Computed values

In-for-P substitution in suspended monolayer black phosphorus by r2SCAN+rVV10 (remark: such values missed their lab check) => E(-1/0) - E$_{VBM}$ 1.22 eV, E$_{CBM}$ - E(-1/0) -0.18 eV, vacuum-referenced (0/-1) charge transition level -3.98 eV
Pb2ZrTiO6 [R3m], vanadium (V, which isn't a vacancy) on Pb's site, on the 3a site with 9 O neighbours at a mean 2.77 Å by HSE06 (remark: less sure for a partly filled d or f shell; a charge may not be stable; the host's gap is unsure; this method missed its lab check) => E(+1/+3) - E$_{VBM}$ 1.84 eV, E$_{CBM}$ - E(+1/+3) 2.08 eV, E(0/+1) - E$_{VBM}$ 2.45 eV, E$_{CBM}$ - E(0/+1) 1.47 eV
fluorite CaF$_2$, La substituting for Ca, net spin 1 μB at charge 0 and 0 μB at charge -1, in a metastable form at charge -1 by DD-r2SCAN => E(-1/0) - E$_{VBM}$ 12.04 eV, E$_{CBM}$ - E(-1/0) 0.72 eV
rutile GeO2 [P42/mnm], Fe on Ge's site, net spin 2 μB at charge 0 and 3 μB at charge -1, in a metastable form at charge -1 by HISS (remark: a lower electronic state was found; this method missed its lab check) => E(-1/0) - E$_{VBM}$ 1.95 eV, E$_{CBM}$ - E(-1/0) 3.08 eV
cubic Y2O3 [Ia-3], Ni on Y's site, on the Y site with 6 O neighbours at a mean 2.28 Å, net spin 1 μB at charge -2 and 0 μB at charge -3, in a metastable form at charge -2 by r2SCAN (remark: it has rearranged away from the named sites; this method missed its lab check) => E(-3/-2) - E$_{VBM}$ 4.05 eV, E$_{CBM}$ - E(-3/-2) 0.62 eV
MgZnSe2 [P-4m2], Er on Mg's site, an ordered alloy by HSE06 + a hydrogenic model with r2SCAN's band mass (remark: the host's gap may be too narrow; this method missed its lab check; 4f levels left out) => E(0/+1) - E$_{VBM}$ 2.90 eV, E$_{CBM}$ - E(0/+1) 0.04 eV
an adatom of Si on free-standing monolayer 1T-PtSe2 by r2SCAN+rVV10 (remark: the same atoms are lower as another defect; such values missed their lab check) => E(+1/+2) - E$_{VBM}$ -0.61 eV, E$_{CBM}$ - E(+1/+2) 2.18 eV, vacuum-referenced (+2/+1) charge transition level -6.56 eV, E(0/+1) - E$_{VBM}$ -0.12 eV, E$_{CBM}$ - E(0/+1) 1.69 eV, vacuum-referenced (+1/0) charge transition level -6.07 eV
Cl_Se defect in a free-standing InSe monolayer by r2SCAN+rVV10 (remark: such values missed their lab check) => E(-1/+1) - E$_{VBM}$ 1.68 eV, E$_{CBM}$ - E(-1/+1) 0.39 eV, vacuum-referenced (+1/-1) charge transition level -4.59 eV
free-standing h-BN monolayer with an Zr adatom by rev-vdW-DF2 (remark: such values missed their lab check) => E(+1/+2) - E$_{VBM}$ -1.62 eV, vacuum-referenced (+2/+1) charge transition level -7.59 eV, E(0/+1) - E$_{VBM}$ 1.70 eV, vacuum-referenced (+1/0) charge transition level -4.28 eV
cubic ordered In$_{0.25}$Al$_{0.75}$P [P-43m, cubic], Ce substituting for In, an ordered alloy by DD-RSH-CAM (remark: less sure for a partly filled d or f shell; a charge may not be stable; not checked against measurements) => E(0/+1) - E$_{VBM}$ 0.07 eV, E$_{CBM}$ - E(0/+1) 2.48 eV
cubic In$_2$O$_3$, Se substituting for O, net spin 0 μB at charge +2 and 1 μB at charge +1 by DD-r2SCAN (remark: one charge is never the lowest (negative U)) => E(+1/+2) - E$_{VBM}$ 2.39 eV, E$_{CBM}$ - E(+1/+2) 1.13 eV
cubic ordered In$_{0.75}$Al$_{0.25}$As [P-43m, cubic], Ir substituting for In, an ordered alloy by DD-RSH-CAM (remark: spin-orbit coupling matters here, and is left out; less sure for a partly filled d or f shell) => E(0/+1) - E$_{VBM}$ 0.47 eV, E$_{CBM}$ - E(0/+1) 0.68 eV, E(-1/0) - E$_{VBM}$ 0.97 eV, E$_{CBM}$ - E(-1/0) 0.19 eV